Formula  Space group  Functional  Remark  Result
Tm$_{3}$Au$_{3}$Sb$_{4}$  No. 220  r²SCAN, at 300 K with vibrations  -  volume at 300 K with vibrations by r2SCAN 23.88 Å³ per atom
ordered ZnI$_{2.5}$Cl$_{0.5}$  No. 51  r²SCANh  without LO-TO splitting  highest zone-center phonon frequency 301 cm⁻¹
Pb2FeNbO6  I4mm  r²SCAN+U  -  net magnetic moment 0.0 μB per atom
Rb$_{6}$Ni$_{5}$O$_{9}$(O$_{2}$)  No. 2  r²SCAN+U  -  density 3.68 g/cm³; energy above competing phases 51 meV/atom
Li$_{14}$Mg$_{4}$Cd$_{2}$ZnSi$_{7}$Te$_{28}$  No. 82  r2SCAN meta-GGA  -  bulk modulus 28 GPa
Fe3AlTe2  P63/mmc  r2SCAN meta-GGA  -  bulk modulus 28 GPa
InAl2BiSb2  I-4m2  HSE06 hybrid DFT  -  calculated band gap 0.9 eV
Mg$_{2}$ZnS$_{3}$  No. 36  r2SCAN meta-GGA  -  hydrostatic piezoelectric coefficient 0.3 pC/N; least principal strain coefficient in a field along the polar axis -4.0 pC/N; largest piezoelectric shear coefficient 10.9 pC/N; largest coupling of a shear thickness vibration 5.1 %; sensing figure of a clamped film 6.6 GV/m